Simulation summary

Cu in Fm$\bar{3}$m, No. 225, sheared along [11$\bar{2}$] on the (111) plane with hydrostatic pressure held at 8 GPa, remaining stresses relaxed, stress and strain referenced to the hydrostatically compressed crystal by r²SCAN → separation of the neighboring copper atoms pulled apart most when sheared to 0% strain 2.490 Å, separation of the neighboring copper atoms pulled apart most when sheared to 1.4% strain 2.504 Å, separation of the neighboring copper atoms pulled apart most when sheared to 3.5% strain 2.526 Å, separation of the neighboring copper atoms pulled apart most when sheared to 7% strain 2.563 Å, separation of the neighboring copper atoms pulled apart most when sheared to 10.5% strain 2.600 Å, separation of the neighboring copper atoms pulled apart most when sheared to 11.4% strain 2.609 Å